DFT results

oxygen interstitial near the heterointerface of an amorphous SiO2 film on amorphous InGaZnO4, 1.1 Å into the amorphous InGaZnO4 from interface 2, bonded to 3 In at charge +2, bonded to 1 Ga + 2 Zn at charge -2 / DFT-HSE06 (remark: one site in one model; a metastable level; the glass itself may hold the carrier; not converged with the cell's size; this method missed its lab check) / -1/-2 trap level above the valence band edge of amorphous InGaZnO4: 1.75 eV / Ec − E(-1/-2), amorphous InGaZnO4: 0.87 eV / -1/-2 trap level above the valence band edge of amorphous SiO2: 2.91 eV / Ec − E(-1/-2), amorphous SiO2: 4.56 eV